Calculated properties

1. β-Ga2O3 (space group C2/m, #12), point defect Au_Ga, charge +2, on the Ga site with 6 O at 1.94 to 2.07 Å, atom: Ga with 6 O at 1.90 to 2.17 Å, 3.2 Å from the defect: HSE06 ΔSCF on r²SCAN geometries (remark: such values missed their lab check, which had only other elements) core-level Ga 2p binding-energy shift (relative to the same site in the perfect crystal) 0.86 eV, core-level Ga 2p binding-energy shift (relative to the mean over Ga's sites in the perfect crystal) 0.81 eV
2. melt-quenched amorphous InGaZnO4 (quench rate 270 K/ps), Ga atom (neighbours O at 1.85, 1.90, 1.97 and 2.02 Å; H at 1.72 Å; nearest metal Ga at 2.88 Å; 1.72 Å from the defect) at interstitial H (charge -1; as H on metal; nearest metals Ga at 1.7 Å, In at 2.0 Å, In at 2.7 Å, Ga at 3.1 Å and Ga at 3.1 Å): HSE06 ΔSCF on r²SCAN geometries (remark: not checked against measurements; a learned potential made the glass; usually not the lowest form at this charge; without the cell's charged background, about 0.2 eV higher per unit of positive charge) core-level Ga 2p binding-energy shift (relative to its element's mean in the defect-free film) 0.16 eV
3. amorphous oxide of In and Ga in the atomic ratio 3:1, Ga atom (with a share of the trapped electrons; neighbours O at 1.86, 1.88 and 1.89 Å; nearest metal In at 2.74 Å; 1.31 Å from the defect) at an O vacancy holding one H (charge -1; as H on metal; the missing O was bonded to 3 In and 1 Ga; nearest metals Ga at 1.3 Å, In at 1.7 Å, In at 2.6 Å, In at 2.6 Å and In at 3.7 Å): LAK ΔSCF on r²SCAN geometries (remark: not checked against measurements; a learned potential made the glass; metals trap two of the electrons, and in HSE06 such forms are almost never as stable as charge +1; without the cell's charged background, about 0.2 eV higher per unit of positive charge) core-level Ga 2p binding-energy shift (relative to its element's mean in the defect-free film) -0.14 eV
4. In-Ga-Zn oxide (amorphous, 4:1:1 metal atomic ratio), Ga atom (with a share of the trapped electrons; neighbours O at 1.94, 1.95, 1.97 and 2.19 Å; nearest metal In at 2.81 Å; 1.69 Å from the defect) at an O vacancy holding one H (charge -1; as H on metal; the missing O was bonded to 3 In and 1 Zn; nearest metals Ga at 1.7 Å, In at 1.7 Å, In at 2.5 Å, In at 2.9 Å and Zn at 3.2 Å): r²SCAN ΔSCF (remark: not checked against measurements; a learned potential made the glass; metals trap two of the electrons, and in HSE06 such forms are almost never as stable as charge +1; without the cell's charged background, about 0.2 eV higher per unit of positive charge) core-level Ga 2p binding-energy shift (relative to its element's mean in the defect-free film) -0.42 eV
5. In-Ga-Zn oxide (amorphous, 1:4:1 metal atomic ratio), Ga atom (neighbours O at 1.89, 1.91, 1.92, 1.94 and 2.20 Å; nearest metal Ga at 3.00 Å; 2.07 Å from the defect) at an O vacancy (charge +2; the missing O was bonded to 1 In and 2 Ga; nearest metals Ga at 2.1 Å, Ga at 2.3 Å, Ga at 2.5 Å, In at 2.9 Å and Ga at 2.9 Å): r²SCAN ΔSCF (remark: not checked against measurements; a learned potential made the glass; without the cell's charged background, about 0.2 eV higher per unit of positive charge) core-level Ga 2p binding-energy shift (relative to its element's mean in the defect-free film) 0.77 eV
6. In-Ga-Zn oxide (amorphous, 5:1:6 metal atomic ratio), Ga atom (with a share of the trapped electrons; neighbours O at 1.96, 1.97 and 1.99 Å; nearest metal Zn at 2.54 Å; 1.52 Å from the defect) at an O vacancy (charge 0; the missing O was bonded to 1 In, 1 Ga and 1 Zn; nearest metals Ga at 1.5 Å, Zn at 1.7 Å, In at 2.4 Å, Zn at 3.2 Å and In at 3.7 Å): LAK ΔSCF on r²SCAN geometries (remark: not checked against measurements; a learned potential made the glass) core-level Ga 2p binding-energy shift (relative to its element's mean in the defect-free film) -0.31 eV
7. amorphous oxide of Ga and Zn in the atomic ratio 1:1, Ga atom (with a share of the trapped electrons; neighbours O at 1.88, 1.90 and 1.94 Å; nearest metal Ga at 2.36 Å; 1.5 Å from the defect) at an O vacancy (charge 0; the missing O was bonded to 3 Ga; nearest metals Ga at 1.5 Å, Ga at 1.7 Å, Ga at 2.7 Å, Zn at 3.1 Å and Zn at 3.2 Å): r²SCAN ΔSCF (remark: not checked against measurements; a learned potential made the glass) core-level Ga 2p binding-energy shift (relative to its element's mean in the defect-free film) -0.27 eV
8. In-Ga-Zn oxide (amorphous, 1:1:4 metal atomic ratio), Ga atom (neighbours O at 1.83, 1.85, 1.86 and 1.87 Å; nearest metal Ga at 2.99 Å), quenched structure 3, no defects: LAK ΔSCF on r²SCAN geometries (remark: not checked against measurements; a learned potential made the glass) core-level Ga 2p binding-energy shift (relative to its element's mean in the defect-free film) -0.04 eV